Computed values

PbMgSe$_{2}$ [R$\bar{3}$m] was studied in PW91, where its formation enthalpy equals -0.90 eV/atom.